Calculated properties

Rb₃Tl₃CdBr₈ (R-3m, No. 166) by HSE → calculated band-gap energy 4.19 eV
C9H10Cl2CuN2 (P-1) by HSE → calculated band-gap energy 3.08 eV
CsCaVS₄ (P2₁/m, No. 11) by HSE → calculated band-gap energy 2.37 eV
Sr₃GdSb₃ (Cc, No. 9) by HSE → calculated band-gap energy 1.06 eV
Nd2Mo2O7 (I41/a) by HSE (remark: 4f levels left out) → calculated band-gap energy 0.89 eV
(NO)(SO₃Cl) (P2₁/c, No. 14) by HSE → calculated band-gap energy 3.38 eV
NaDyTe₂ (R-3m, No. 166) by HSE (remark: 4f levels left out) → calculated band-gap energy 1.77 eV
LiPtF₅ (C2/c, No. 15) by HSE → calculated band-gap energy 2.68 eV
Ba5In2Bi (I4/mcm) by r²SCAN → calculated band-gap energy 0.00 eV
Sr₂PdPtN₂ (Pmmm, No. 47) by HSE → calculated band-gap energy 0.00 eV
Pd₂HfGe (Cmcm, No. 63) by r²SCAN → calculated band-gap energy 0.00 eV
C₆H₄Cl₂N₂O (C2/c, No. 15) by r²SCAN+rVV10 → calculated band-gap energy 3.03 eV
GaH4Br (P1) by HSE → calculated band-gap energy 3.70 eV
CsCeSeS (P-6m2, No. 187) by HSE → calculated band-gap energy 2.96 eV
La₄InCl₅ (C2/m, No. 12) by HSE → calculated band-gap energy 0.00 eV
RbTaH2Cl8 (P-1) by HSE → calculated band-gap energy 4.05 eV
Mn₃Cr₃Ti₂O₁₆ (P1, No. 1) by HSE → calculated band-gap energy 2.17 eV
Fe₃PdSb₈ (P2/m, No. 10) by HSE → calculated band-gap energy 0.00 eV
Mg₅Rh₆Ge (Immm, No. 71) by r²SCAN → calculated band-gap energy 0.00 eV
Ca₂LaYS₄ (P2/m, No. 10) by r²SCAN → calculated band-gap energy 0.00 eV
CsGdSe₂ (R-3m, No. 166) by HSE → calculated band-gap energy 2.62 eV
MnHC₂O₃ (P2₁/c, No. 14) by HSE → calculated band-gap energy 2.86 eV
Sr₃Ni₂Cu₂Sb₄ (P-3m1, No. 164) by HSE → calculated band-gap energy 0.00 eV
CrAsO₄ (I4₁md, No. 109) by HSE → calculated band-gap energy 2.19 eV